First-principles data

PBEsol on r2SCAN geometries run on HfC (space group Fm-3m, cubic), antimony-for-hafnium substitution (Sb_Hf) (remark: not checked against measurements) finished: solution energy of Sb relative to bulk Sb and bulk Hf = 6.70 eV
TASK run on O vacancy with added S near the amorphous SiO2/amorphous InGaZnO4 interface, at a depth of 0.3 Å in amorphous SiO2 from interface 1 (remark: one site in one model; includes a wider rearrangement of the stack; its depth differs with its charge; the same calculation in HSE06 missed its lab check) finished: ε(+2/0) − E_VBM, a-InGaZnO4 = 0.51 eV
r²SCAN run on amorphous oxide of In and Ga in the atomic ratio 1:5, O atom (bonded to 3 Ga; 2.75 Å from the defect) at an O vacancy (charge 0; the missing O was bonded to 3 Ga; nearest metals Ga at 1.5 Å, Ga at 1.8 Å, Ga at 2.4 Å, Ga at 2.9 Å and In at 3.6 Å) (remark: such values missed their lab check; a learned potential made the glass) finished: C_Q (e²qQ/h) of ¹⁷O = 5.14 MHz, EFG asymmetry parameter η = 0.54
optB88-vdW on rev-vdW-DF2 geometries run on clean h-La2O3(0001) surface, ordered monolayer of the thiol C6H6S (R-SH → RS* + H*, R = phenyl, H* on a surface anion) (remark: this kind of calculation missed its lab check; at one density or more, includes a rearrangement of the surface) finished: surface density that minimises the energy per adsorbed molecule (2.99, 3.74 and 4.99 compared) = 3.74 molecules/nm²
HSE run on interstitial O near the interface of SiO2 on the polar faces of GaN, 6.2 Å into the amorphous SiO2 from interface 1, the Ga face, (0001), of GaN against SiO2, bonded to 1 O + 1 Si at charge +1, bonded to 1 Ga + 1 Si at charge -2 (remark: one site in one model; its depth differs with its charge; this method missed its lab check; includes rebonding) finished: position of the vertical +1 → 0 level above the top of the valence band of GaN = 2.15 eV, Franck-Condon relaxation energy in charge state 0 after the vertical transition from +1 = 2.14 eV, offset ΔQ of the potential energy minima in the configuration coordinate diagram, +1/0 = 22.5 amu^½ Å
B3LYP-D4/C-PCM run on the aqueous cleavage of the Si-O bond of Si(OH)3-OGe(OH)3 (a cluster model of SiGe's oxide) by water (helped by NH3), 3 further explicit waters, etchant at 1 mol/L, associative path (remark: this method missed its lab check) finished: ΔG at 25 °C from the lower to the upper of the two points defining the ωB97M-V barrier = 74.7 kJ/mol
r2SCAN on HSE06 geometries run on wurtzite GaN (space group P63mc), Al on Ga's site next to B on Ga's site, charge +1, spin 1/2, about Cs symmetry, nucleus: Ga with 4 N at 1.93 to 2.05 Å, 5.23 Å from the atom with the most spin, mean of 2 alike (remark: the isotropic part lacks core polarization; in a test radical the isotropic part was over 25% off the all-electron value) finished: A_iso(⁶⁹Ga) = -9.77 MHz, anisotropic part (A∥ − a_iso)/2 of the ⁶⁹Ga hyperfine interaction = 1.07 MHz
r2SCAN molecular dynamics run on bare W(110), one impact of a neutral 50 eV Ar atom, incident at 75° from the normal, on a line that passes 1.83 Å from W at the top and 1.43 Å from W at the top, slab at 0 K, depths below the host's highest atom, negative above it (remark: one trajectory, not a mean) finished: nearest-neighbor distance d_NN of the projectile at 153.4 fs = 4.60 angstrom
ωB97M-V//ωB97X-D3(BJ) run on gas-phase reaction WCl5 + Si(OH)(NH2)3 → W(OSi(NH2)3)Cl4 + HCl, second reactant: a molecular model of a silanol on nitride; surface modeled: silicon nitride (remark: not checked against measurements; the new group bends back onto the metal, which a surface may not allow; strong spin-orbit coupling is left out) finished: enthalpy of reaction at 298 K = -114.4 kJ/mol, reaction Gibbs energy Δ_rG at 100 °C and 1 bar = -96.1 kJ/mol, reaction Gibbs energy Δ_rG at 200 °C and 1 bar = -90.9 kJ/mol, reaction Gibbs energy Δ_rG at 300 °C and 1 bar = -85.6 kJ/mol, reaction Gibbs energy Δ_rG at 400 °C and 1 bar = -80.3 kJ/mol
r²SCAN run on monoclinic Ga2O3, palladium-for-gallium substitution (Pd_Ga), 6-fold O-coordinated Ga site, mean distance 2.00 Å, total magnetic moment 1 μB for q = 0 and 2 μB for q = -1 (remark: the host also self-traps holes; such values missed their lab check) finished: 0 K emission peak width (FWHM) for capture of a VBM hole by the -1 charge state = 0.52 eV
PBEsol on HSE06 geometries run on corundum (Al2O3), rhodium-for-aluminum substitution (Rh_Al), charge -2, spin 1, about C3 symmetry, nucleus: Al with 6 O at 1.78 to 2.00 Å, 3.59 Å from the atom with the most spin, mean of 3 alike finished: ²⁷Al nuclear quadrupole coupling constant (NQCC) = -6.27 MHz, Voronoi spin population of the atom = 0.002 electrons
transition-state theory on RPBE//r2SCAN+rVV10 run on (100)-oriented Si0.5Ge0.5 with a 2×1 surface whose dimer atoms each carry one F, etch step F2(g) → F (on a further Si) + F (on the site's own Si), with the surface's Ge-Si and Si-Ge parted (the first reaction of F2 near the Si-Si back bond of (*Ge)(*Si)SiF2; once the site has reacted with 1 F2), at a site with one Si that starts bonded to F at 1.59, F at 1.59, Si at 2.34 and Ge at 2.38 Å, 1.22 nm² cell (remark: r2SCAN+rVV10 missed its lab check on barriers; another bond may react more easily; one random arrangement of the alloy; the saddle may be that of another motion) finished: log base 10 of the number of barrier crossings per second per open site from the gas at 25 °C and 1 Torr = -0.9, log base 10 of the number of barrier crossings per second per open site from the gas at 250 °C and 1 Torr = 1.0, log base 10 of the number of barrier crossings per second per open site from the gas at 600 °C and 1 Torr = 2.2
RPBE//rev-vdW-DF2 run on reaction Al(iPr-amd)I* → Al(iPr-amd)* + I* on Al-terminated NiAl(100), iPr-amd: N,N'-diisopropylacetamidinate (remark: the barrier may be far too high, as the top wasn't joined to the reactant; no saddle, as the path falls straight to the products) finished: proposed-path barrier height above the adsorbed initial state = 0.38 eV
PBEsol (partly with r2SCAN force constants) + T-matrix run on ZnInGaO4 (space group R3m, rhombohedral), cerium-for-zinc substitution (Ce_Zn), ordered host, defect in charge state +2 (remark: not checked against measurements; the defect's scattering is probably a little low; a charged defect's resonance can depend on the cell's size; the real, disordered material conducts heat much less well) finished: frequency of the lowest phonon-scattering resonance, sharp or broad, determined from scattering phase shifts = 1.8 THz
r2SCAN ΔSCF on r2SCAN+rVV10 geometries run on bare InAs(110), N atom (in C6H14N; bonded to 2 C, and to In of the surface) of the adsorbed product of the step SiH3(NiPr2) → SiH3* + NiPr2*, coverage 0.64 per nm² (remark: its lab check passed, but had no case like this; the product may have lower forms) finished: N 1s BE (vs. E_vac of the adsorbate-free surface, one-point calibration to experiment) = 401.25 eV
r2SCAN+rVV10//rev-vdW-DF2 run on HCO on Rh(211) in the presence of preadsorbed EtCp (1.7 ligands/nm²), slab cell with a surface area of 1.78 nm² (remark: the same calculation in rev-vdW-DF2 missed its lab check on clean surfaces; the slab's lower magnetic state isn't used; the clean surface's cell may differ in width) finished: ΔΔE_ads vs. clean surface (positive = weaker binding) = 0.12 eV